At the PBEsol level, CeP2 (P21/c) shows a shortest nearest-neighbor distance of 2.232 Å.